DFT results

| crystal | symmetry | case | theory | remark | result | experiment |
|---|---|---|---|---|---|---|
| YSc2InN4 | I-4m2 | -0.75% biaxial strain in the (001) plane | r²SCAN+D3(BJ) | - | V/N 12.3 Å³ per atom | - |
| ordered Sn0.1Si0.9 | I-4m2, no. 119 | -1% uniaxial strain along [001] | PBEsol | - | energy relative to the unstrained structure 0.716 meV/atom; longitudinal stress in uniaxial tension (+) or compression (−) -1.060 GPa | - |
| ordered GeZr0.5Hf0.5O3 | P4/mmm, no. 123 | - | SevenNet-l3i5 (machine-learned potential) | - | V/N 14.0 Å³ per atom | - |
| CoMgO2 | P3m1, no. 156 | - | PBE | not the ground state | second-order elastic constant C44 34.00 GPa; highest spin magnetic moment among all atomic sites 2.525 Bohr magnetons | - |
| TaMoSSe3 | P3m1 | - | r²SCAN | - | calculated energy gap 0.00 eV | - |
| ordered Ge0.75Si0.25O2 | Cmmm, no. 65 | +1% biaxial strain in the (001) plane | PBEsol | - | energy relative to the unstrained structure 2.018 meV/atom; average in-plane stress (σxx + σyy)/2 (tensile > 0) 3.771 GPa | - |
| C4MoSi3 | P3m1, no. 156 | - | PET-OMAD-S (machine-learned potential) | - | second-order elastic constant C44 66.82 GPa; Hill-averaged Poisson ratio 0.288; polycrystalline longitudinal sound velocity 9.066 km/s; polycrystalline shear wave velocity 4.950 km/s; Debye temperature (elastic) 741.5 K | - |
| Fe2MnPd2Ni3 | Pmm2 | - | LDA | not the ground state | DOS within ~0.2 eV of EF 0.966 states/eV per atom; DOS spin polarization near EF -64.49 %; highest spin magnetic moment among all atomic sites 3.610 Bohr magnetons | - |
| ordered PbZr0.5Ti0.5O3 | Fm-3m, no. 225 | - | PBEsol | - | heat of formation -2.47 eV per atom | - |
| LaNbO6Pb2 | C2/m, no. 12 | - | PBE | - | calculated energy gap 2.03 eV | - |
| monoclinic disilver carbonate | - | - | PBE | - | d_min(O–first shell) 1.295 Å; distance from O to its farthest first-shell neighbor 1.313 Å | - |
| zirconium(IV) telluride | P-3m1, no. 164 | at 2 GPa | r²SCAN+rVV10 | - | V/N 29.2 Å³ per atom | - |
| BIn2N4Sc | Cm, no. 8 | - | LDA | - | heat of formation -0.62 eV per atom | - |
| AlHg3 | I4/mmm, no. 139 | - | SevenNet-l3i5 (machine-learned potential) | doubtful: it relaxed to a cell whose proportions differ from the given one's by over 8% | V/N 24.0 Å³ per atom | - |
| InAlSb2 | P3m1 | +1.5% uniaxial strain along [11-20] | r²SCAN | without LO-TO splitting | ω_max(Γ) 309 cm⁻¹ | - |
| ordered AlSe0.5S0.5 | - | two-dimensional crystal | HSEsol | - | CBM depth below vacuum 3.86 eV | - |
| ZnHgSeTe | Pmm2 | +1% biaxial strain in the (100) plane, other dimensions held | PBE | - | energy relative to the unstrained structure 1.749 meV/atom; average in-plane stress (σxx + σyy)/2 (tensile > 0) 0.976 GPa | - |
| rock-salt scandium(III) nitride | - | - | LDA | - | heat of formation -2.32 eV per atom | formation enthalpy -285 kJ/mol (298 K) |
| AuInSeTe | R3m, no. 160 | +1.6% uniaxial strain along [0001] | PBE | - | calculated energy gap 0.00 eV | - |
| rock-salt hafnium(IV) carbide | - | -2% uniaxial strain along [001] | PBEsol | - | DOS within ~0.2 eV of EF 0.140 states/eV per atom; energy relative to the unstrained structure 8.602 meV/atom; longitudinal stress in uniaxial tension (+) or compression (−) -11.46 GPa | - |
| CdHgS2 | R3m | +1% uniaxial strain along [11-20], other dimensions held | PET-MAD-S 1.6 (machine-learned potential) | - | lowest zone-center optical phonon frequency (negative if imaginary) 27.00 cm⁻¹ | - |
| lithium bromide | P63mc, no. 186 | on the lattice of LiCl | PBEsol | - | lowest zone-center optical phonon frequency (negative if imaginary) 31.84 cm⁻¹ | - |
| AuCuHf4 | C2/m, no. 12 | -1% biaxial strain in the (001) plane | PBE | - | distance from Cu to its farthest first-shell neighbor 3.247 Å; lattice strain Δd/d0 of the (001) planes 0.959 % | - |
| magnesium monoxide | - | - | PBEsol | - | calculated direct band gap 4.650 eV | band gap 7.83 eV |
| BrClPb | P4/nmm, no. 129 | - | LDA | - | static relative permittivity 25.6 | - |
| CsCl-type CoTi | - | - | r²SCAN+rVV10 | - | V/N 13.2 Å³ per atom | - |
| SnMoS4 | - | sheet | rSCAN | - | DOS within ~0.2 eV of EF 0.355 states/eV per atom | - |
| ordered Hf0.5Zr0.5Se2 | Pc, no. 7 | +2% biaxial strain in the (010) plane | PBE | - | distance from Zr to its farthest first-shell neighbor 2.889 Å; lattice strain Δd/d0 of the (010) planes -1.270 % | - |
| WMoO6 | I4/mmm | +0.75% biaxial strain in the (100) plane | SevenNet-l3i5 (machine-learned potential) | - | V/N 14.5 Å³ per atom | - |
| AlGa2GdO6 | Cm, no. 8 | - | SevenNet-l3i5 (machine-learned potential) | - | lowest zone-center optical phonon frequency (negative if imaginary) 64.77 cm⁻¹ | - |
| BaO9Ru3Sr2 | P4/mmm, no. 123 | -1.6% biaxial strain in the (100) plane | PBEsol | - | unit cell dimension c 11.60 Å; volumetric mass density 6.942 g/cm3; average nearest-neighbor distance 2.103 Å; d_min(Ru–first shell) 1.915 Å; distance from Ru to its farthest first-shell neighbor 2.024 Å; lattice strain Δd/d0 of the (100) planes 2.531 % | - |
| ordered Ge0.5Sn0.5Cl2 | C2/m, no. 12 | - | LDA | - | electron effective mass m* 0.54 m_e | - |